Calculated properties

[DFT-HSE06] CdIn3O5F in I212121: theoretical lowest direct bandgap = 2.07 eV, theoretical band gap in the presence of spin-orbit coupling = 2.07 eV
[DFT-r2SCAN] Al3ScC3 (10-11) surface in P63/mmc, no. 194 (remark: may be polar): surface energy = 2.31 J/m^2
[DFT-r2SCAN] Ni2P in P-62m: calculated density = 7.55 g/cm3, E_hull (compound itself excluded from the hull) = 34 meV per atom, cohesive energy per atom = 4.71 eV/atom, Fermi-level density of states = 0.64 per eV per atom [experiment: density = 7.2 g/cm³ (pycnometry)]
[r2SCAN+rVV10] Rb2Li2HfTe4 in C222: B0 = 16 GPa
[DFT-HSE06] Cd2Ba6As2S5 in R-3m, no. 166: theoretical E_gap = 1.46 eV
[DFT-r2SCAN] Ni2Co in P63/mmc, no. 194: net spin moment = 1.11 μ_B/atom
[r2SCAN+rVV10] WTa2SiTe6 in Pnma, no. 62: E_f = -0.34 eV/atom
[DFT-r2SCAN] Mo2W4LaN9 in Amm2, no. 38: net spin moment = 0.00 μ_B/atom
[DFT-r2SCAN] Sn3O2F2 in Cmc21, no. 36: E_f = -1.80 eV/atom
[r2SCAN+rVV10] Cs12O3Te2 in P21/m, no. 11: E_f = -1.10 eV/atom
[DFT-r2SCAN] Cu4NiBa (21-31) surface in P-6m2, no. 187, spin polarisation off: surface energy = 1.00 J/m^2
[r2SCAN+rVV10] AlGa3Se6 in P2/m, no. 10: net spin moment = 0.00 μ_B/atom